When the water-solvated [As(H2PO4)2(OH)] complex (trigonal pyramidal, singlet, ligand bound by 2 phosphoryl O, protonated at phosphoryl O ×4; ligand, in any protonation state: phosphate) is calculated with B3LYP-D4/C-PCM with no outer waters, the highest harmonic frequency is 3725 cm-1.